{"formula": "rocksalt PbSe (001) surface", "case": "9.4 Å thick layer", "xc": "rSCAN", "ionization energy [eV]": 4.68}
{"formula": "trigonal MoNbSSe3", "sg": "P3m1, trigonal", "xc": "r2SCAN+D3(BJ)", "remark": "doubtful", "D(E) averaged from about 0.4 eV below to about 0.4 eV above EF [states/eV per atom]": 0.359}
{"formula": "orthorhombic YAl3Ga2N6 (yttrium aluminum gallium nitride)", "sg": "Pmm2, orthorhombic", "xc": "PET-OMAD-S (machine-learned potential)", "largest normal-mode wavenumber at the simulation cell's Brillouin-zone center [1/cm]": 737.6}
{"formula": "orthorhombic ordered Ge0.25Si0.75", "sg": "Pmn21, orthorhombic", "case": "neutral V_Ge center, in the silicon-rich limit, using a cell of 32 atoms", "xc": "PET-OMAD-S (machine-learned potential)", "E_form [eV]": 3.21}